Calculated properties

* monoclinic SbP2O7 (P21, monoclinic): hybrid DFT (HSE06) calculated least direct gap 1.33 eV, calculated band gap with spin-orbit coupling 1.18 eV
* cubic CsTe2O6 (Fd-3m, cubic): DFT (r2SCAN) elastic constant (C11) 215 GPa, elastic constant (C12) 72.6 GPa, elastic constant (C44) 54.4 GPa